ZnH4C4O4 (C2/c), electrons by r2SCAN + spin-orbit coupling => 300 K Seebeck coefficient when doped to 1e+18 carriers per cubic centimeter -729 uV/K, 300 K Seebeck coefficient when doped to 1e+19 carriers per cubic centimeter -531 uV/K, 300 K Seebeck coefficient when doped to 1e+20 carriers per cubic centimeter -334 uV/K, 300 K Seebeck coefficient when doped to 1e+21 carriers per cubic centimeter -150 uV/K
K2NaInP2 (#72), mobile holes (h⁺) by HSE06 + spin-orbit coupling => 300 K Seebeck coefficient when doped to 1e+18 carriers per cubic centimeter 592 uV/K, 300 K Seebeck coefficient when doped to 1e+19 carriers per cubic centimeter 395 uV/K, 300 K Seebeck coefficient when doped to 1e+20 carriers per cubic centimeter 205 uV/K, 300 K Seebeck coefficient when doped to 1e+21 carriers per cubic centimeter 78 uV/K
LiLa2TaO6 (P21/c), holes by HSE06 + spin-orbit coupling => 300 K Seebeck coefficient when doped to 1e+18 carriers per cubic centimeter 778 uV/K, 300 K Seebeck coefficient when doped to 1e+19 carriers per cubic centimeter 579 uV/K, 300 K Seebeck coefficient when doped to 1e+20 carriers per cubic centimeter 381 uV/K, 300 K Seebeck coefficient when doped to 1e+21 carriers per cubic centimeter 185 uV/K
Sb8Se9S3 (#2), mobile holes (h⁺) by r2SCAN + spin-orbit coupling (remark: The undoped crystal's own electrons and holes change the coefficient by 10 μV/K or more up to 10¹⁸ per cm³ at 900 K, and the second set's often at heavier doping and lower temperature too. Those values hang on the gap, and on giving electrons and holes the same relaxation time. r2SCAN usually makes a gap too narrow. In the DFT code and without spin-orbit coupling, HSE06 gives these bands a gap of 1.48 eV) => 300 K Seebeck coefficient when doped to 1e+18 carriers per cubic centimeter 594 uV/K, 300 K Seebeck coefficient when doped to 1e+19 carriers per cubic centimeter 397 uV/K, 300 K Seebeck coefficient when doped to 1e+20 carriers per cubic centimeter 204 uV/K, 300 K Seebeck coefficient when doped to 1e+21 carriers per cubic centimeter 43 uV/K
InSe3 (#1), CB electrons by r2SCAN + spin-orbit coupling (remark: The undoped crystal's own electrons and holes change the coefficient by 10 μV/K or more up to 10¹⁸ per cm³ at 900 K, and the second set's often at heavier doping and lower temperature too. Those values hang on the gap, and on giving electrons and holes the same relaxation time. r2SCAN usually makes a gap too narrow. HSE06 gives these bands a gap of 1.40 eV) => 300 K Seebeck coefficient when doped to 1e+18 carriers per cubic centimeter -478 uV/K, 300 K Seebeck coefficient when doped to 1e+19 carriers per cubic centimeter -282 uV/K, 300 K Seebeck coefficient when doped to 1e+20 carriers per cubic centimeter -112 uV/K, 300 K Seebeck coefficient when doped to 1e+21 carriers per cubic centimeter -26 uV/K
SnN2S2 (C2/m), holes by r2SCAN + spin-orbit coupling => 300 K Seebeck coefficient when doped to 1e+18 carriers per cubic centimeter 695 uV/K, 300 K Seebeck coefficient when doped to 1e+19 carriers per cubic centimeter 497 uV/K, 300 K Seebeck coefficient when doped to 1e+20 carriers per cubic centimeter 300 uV/K, 300 K Seebeck coefficient when doped to 1e+21 carriers per cubic centimeter 112 uV/K
YBiO3 (R3c), holes by r2SCAN + spin-orbit coupling => 300 K Seebeck coefficient when doped to 1e+18 carriers per cubic centimeter 719 uV/K, 300 K Seebeck coefficient when doped to 1e+19 carriers per cubic centimeter 520 uV/K, 300 K Seebeck coefficient when doped to 1e+20 carriers per cubic centimeter 324 uV/K, 300 K Seebeck coefficient when doped to 1e+21 carriers per cubic centimeter 148 uV/K
ZnInAsSe (R3m), holes by HSE06 + spin-orbit coupling => 300 K Seebeck coefficient when doped to 1e+18 carriers per cubic centimeter 355 uV/K, 300 K Seebeck coefficient when doped to 1e+19 carriers per cubic centimeter 179 uV/K, 300 K Seebeck coefficient when doped to 1e+20 carriers per cubic centimeter 81 uV/K, 300 K Seebeck coefficient when doped to 1e+21 carriers per cubic centimeter 31 uV/K